HSE predicts that a Se_Si center in K2NiF4-type dicalcium silicate (1/5 substitution) has a computed maximum gap around the Fermi energy of 4.862 eV and a computed occupied-unoccupied gap of 4.862 eV. Measurements on undoped BaSnO3 (perovskite, Pm-3m) find a band gap of 3.1 eV. r²SCAN predicts that a Na_Ba center in barium stannate (BaSnO3) (Imma) (1/6 substitution) has a computed maximum gap around the Fermi energy of 1.667 eV and a computed occupied-unoccupied gap of 0.000 eV.